r²SCAN gives a Si_i center in monoclinic hafnia (P2_1/c) a r_min(Si–O), charge state q = -2 of 1.85 angstrom.